Calculated properties

- N-adsorbed Cu(111) (θ = 4.6 N/nm², initially adsorbate-free surface), 0.66 nm² supercell: r2SCAN+rVV10 (remark: a rebuilt layer, which a real surface needn't reach; from a provisional projection) mean ICOHP of the intact back bonds to Cu before the modification (surface Cu bonded to 1 N of the added atoms) -0.85 eV, mean ICOHP of the intact back bonds to Cu after the modification (surface Cu bonded to 1 N of the added atoms) -0.80 eV